Calculated properties

Calculations on an O atom (bonded to 3 In; 3.95 Å from the defect) at an O vacancy holding one H (charge -1; as H on metal; the missing O was bonded to 2 In and 1 Ga; nearest metals In at 1.6 Å, In at 2.0 Å, In at 2.9 Å, In at 3.5 Å and Ga at 3.5 Å) in low-density amorphous structure of InGaZnO₄ at 5.24 grams per cubic centimetre with r²SCAN (remark: not checked against measurements; a learned potential made the glass; metals trap two of the electrons, and in HSE06 such forms are almost never as stable as charge +1; without the cell's charged background, about 0.2 eV higher per unit of positive charge; with the core hole its sign may differ) yield an initial-state O 1s binding-energy shift (relative to its element's mean in the defect-free film) of -0.61 eV and an initial-state O 1s binding-energy shift (relative to the same atom without the defect) of -0.12 eV.